Simulation summary

Task: estimate the DFT (r2SCAN) result for Ba₂LiAuAs₂ (space group P6̄m2) (ε_biax = -1% in the (101̄0) plane) (remark: without LO-TO splitting).
Answer: highest phonon wavenumber at q = 0 (without LO–TO splitting) 352 cm⁻¹

Q: What does DFT (r2SCAN) give for RbKZnSn (space group P21/m) (remark: without LO-TO splitting)?
A: The highest phonon wavenumber at q = 0 (without LO–TO splitting) is 238 cm⁻¹.

Q: What does SevenNet-0 (machine-learned potential) give for YHf2N3 (space group P-3m1) (+2% uniaxial strain along [0001]) (remark: without LO-TO splitting)?
A: The highest phonon wavenumber at q = 0 (without LO–TO splitting) is 413 cm⁻¹.

Q: What does DFT (r2SCAN) give for MgHgTe₂ (space group P4̄m2) (remark: without LO-TO splitting)?
A: The highest phonon wavenumber at q = 0 (without LO–TO splitting) is 250 cm⁻¹.

Q: What does PET-OMat-S (machine-learned potential) give for YSnN₂ (space group R3̄m) (remark: without LO-TO splitting)?
A: The highest phonon wavenumber at q = 0 (without LO–TO splitting) is 449 cm⁻¹.

Task: estimate the hybrid DFT (HSE06) result for TiNi₂ (space group Cmcm) (remark: without LO-TO splitting).
Answer: highest phonon wavenumber at q = 0 (without LO–TO splitting) 300 cm⁻¹

Q: What does SevenNet-l3i5 (machine-learned potential) give for CsAgPbF₆ (space group P312) (remark: without LO-TO splitting)?
A: The highest phonon wavenumber at q = 0 (without LO–TO splitting) is 424 cm⁻¹.

Q: What does DFT (r2SCAN) give for Pb₄SnTe₅ (space group R3̄m) (remark: without LO-TO splitting)?
A: The highest phonon wavenumber at q = 0 (without LO–TO splitting) is 126 cm⁻¹.